Within GGA-PBEsol, Sc₂CoGaGe (C2/m) (on the lattice of Sc2CoSiGe) is found to have a density of states N(E) averaged over approximately EF ± 0.2 eV of 0.680 states/eV per atom.
Within HSE06+D3(BJ), PS₂ (P3̄m1) (on the lattice of AsS2) is found to have a density of states N(E) averaged over approximately EF ± 0.2 eV of 0.341 states/eV per atom and a Fermi-surface average of vF of 6.980 10⁵ m/s.
Pt₅PbP (P4/mmm) was studied in HSEsol+SOC, where its density of states N(E) averaged over approximately EF ± 0.2 eV equals 0.292 states/eV per atom.
Pb₂SnHgTe₄ (P2/m) was studied in GGA-PBEsol, where its density of states N(E) averaged over approximately EF ± 0.2 eV equals 0.260 states/eV per atom.
Within GGA-PBEsol, DyTi2InGa3 (Fmm2) (+1.8% shear strain between [001] and [010]) is found to have a density of states N(E) averaged over approximately EF ± 0.2 eV of 1.770 states/eV per atom, a spin polarization near the Fermi level of -54.23 %, a max. atomic spin moment ms of 4.711 μB and a shear stress component of 0.602 GPa.
Within HSE, CaCuAsF (P4/nmm) (remark: doubtful) is found to have a density of states N(E) averaged over approximately EF ± 0.2 eV of 0.215 states/eV per atom.
D022 VAl3 (I4/mmm) was studied in MS-B86bl, where its density of states N(E) averaged over approximately EF ± 0.2 eV equals 0.215 states/eV per atom and its Fermi-surface average of vF equals 1.963 10⁵ m/s.
Within GGA-PBEsol, La₂Ru₂GaSi (P4mm) is found to have a density of states N(E) averaged over approximately EF ± 0.2 eV of 0.815 states/eV per atom.
Mn₂HgC (R3̄m) was studied in r²SCAN, where its density of states N(E) averaged over approximately EF ± 0.2 eV equals 0.396 states/eV per atom, its Fermi-surface average of vF equals 4.561 10⁵ m/s, its spin polarization near the Fermi level equals -21.22 % and its max. atomic spin moment ms equals 2.938 μB.
Mo₂IrAg₂Pt₃ (Pmm2) (-3% uniaxial strain along [001], other dimensions held) was studied in DFT-LDA, where its density of states N(E) averaged over approximately EF ± 0.2 eV equals 0.897 states/eV per atom.
Ca3YPt4 (I4/mmm) (+0.75% uniaxial strain along [001]) was studied in AM05, where its density of states N(E) averaged over approximately EF ± 0.2 eV equals 0.312 states/eV per atom.
1T'-TaTe2 (C2/m) (+3% biaxial strain in the (100) plane) was studied in rev-vdW-DF2, where its density of states N(E) averaged over approximately EF ± 0.2 eV equals 0.404 states/eV per atom, its strain energy per atom equals 9.460 meV/atom and its ⟨σ∥⟩ (tension positive) equals 1.776 GPa.